First-principles data

[HSE06] (010)-oriented double perovskite Ca2ScOsO6 surface, 5.6 Å film (remark: not the ground state): surface energy = 1.45 J/m²
[BEEF-vdW] (100)-oriented RhNiP surface [P4/nmm], 8.7 Å film: surface energy = 1.72 J/m²
[r2SCAN] (11-20)-oriented YPd2ZnGa2 surface [P-3m1], 8.5 Å film: surface energy = 1.34 J/m²
[r2SCAN+SOC] (100)-oriented NbWMo4 surface [Cmm2], 6.3 Å film (remark: doubtful: it includes the strain energy of another functional's geometry): surface energy = 3.51 J/m²
[r2SCAN] (001)-oriented BaZnSn2 surface [Cmcm], 4.7 Å film: surface energy = 0.61 J/m²
[HSE06] (110)-oriented Sr2ZnPAs surface [Cmc21], 12.2 Å film: surface energy = 0.90 J/m²
[HSE06] (0001)-oriented Fr3As surface [P63/mmc], 17.0 Å film (remark: doubtful: it includes the strain energy of another functional's geometry): surface energy = 0.13 J/m²
[CHGNet 0.3.0 (machine-learned potential)] (110)-oriented TiFe2In surface [P4/mmm], 4.2 Å film: surface energy = 0.90 J/m²
[SevenNet-0 (machine-learned potential)] (11-20)-oriented RhCo2Ni surface [P3m1], 6.4 Å film: surface energy = 2.11 J/m²
[r2SCAN] (010)-oriented Ag6ZnGa5 surface [C2/m], 13.1 Å film: surface energy = 0.73 J/m²
[PET-MAD-S 1.6 (machine-learned potential)] V4Mo [R-3m], (0001) surface, 4.3 Å film: surface energy = 3.21 J/m²
[HSE06] Ta2RuNiSi2 [R3m], (11-20) surface, 10.2 Å film (remark: doubtful: it includes the strain energy of another functional's geometry): surface energy = 2.68 J/m²
[HSE06] (11-20)-oriented Mg2YCu2Ge2 surface [R-3m], 8.4 Å film (remark: doubtful: it includes the strain energy of another functional's geometry): surface energy = 1.09 J/m²
[MACE-MPA-0 (machine-learned potential)] (11-20)-oriented Pt2CuIn4 surface [R-3m], 8.6 Å film: surface energy = 0.71 J/m²
[LDA] Sr2N2Cl [C2/c], (010) surface, 8.1 Å film (remark: doubtful: it includes the strain energy of another functional's geometry): surface energy = 0.91 J/m²
[r2SCAN] (001)-oriented YAgS2 surface [P-421m], 16.3 Å film: surface energy = 0.64 J/m²
[HSE06] (10-10)-oriented HfZr2Ru3 surface [P-3m1], 7.9 Å film (remark: doubtful: it includes the strain energy of another functional's geometry): surface energy = 2.69 J/m²
[PET-OMat-S (machine-learned potential)] (100)-oriented ordered ZrIn0.5Al0.5 surface [I-4m2], 8.3 Å film: surface energy = 1.43 J/m²
[r2SCAN] (0001)-oriented alpha-quartz SiO2 surface [P3221], 9.1 Å film: surface energy = 2.59 J/m² [observed: SiO2 (quartz, P3121): mean surface energy = 0.78 J/m² (powder)]
[r2SCAN] LaAuInGa2 [Imm2], (100) surface, 6.5 Å film: surface energy = 0.99 J/m²
[HSE06] (010)-oriented PbSnSTe surface [P21/m], 6.5 Å film: surface energy = 0.31 J/m²
[r2SCAN+rVV10] orthorhombic CsMnO4 [Pnma], (001) surface, 11.9 Å film: surface energy = 0.21 J/m²
[GAM] TiTaNbRh [F-43m], (110) surface, 6.7 Å film (remark: doubtful: it includes the strain energy of another functional's geometry): surface energy = 2.66 J/m²
[r2SCAN] (001)-oriented Ba4PtP surface [C2/c], 6.3 Å film: surface energy = 0.29 J/m²
[PBEsol] (010)-oriented CoAu5In4 surface [Cm], 8.8 Å film: surface energy = 0.96 J/m²
[PBEsol] (10-10)-oriented NbV2 surface [P63/mmc], 4.4 Å film: surface energy = 2.88 J/m²
[r2SCAN] BaYBi [I4/mmm], (100) surface, 9.8 Å film: surface energy = 0.66 J/m²
[r2SCAN] CaCu2Al [R-3m], (10-10) surface, 12.1 Å film: surface energy = 1.41 J/m²
[HISS] (11-20)-oriented Cu6InSn surface [P-6m2], 10.9 Å film (remark: doubtful: it includes the strain energy of another functional's geometry): surface energy = 1.19 J/m²
[LDA] (110)-oriented ordered Rb0.5K0.5Cl surface [Fm-3m], 10.8 Å film (remark: doubtful: it includes the strain energy of another functional's geometry): surface energy = 0.27 J/m²
[PBEsol] (110)-oriented YAgCu surface [I4mm], 5.0 Å film: surface energy = 1.05 J/m²
[r2SCAN] (001)-oriented MnO2 surface [Fd-3m], 6.0 Å film (remark: not the ground state): surface energy = 1.25 J/m²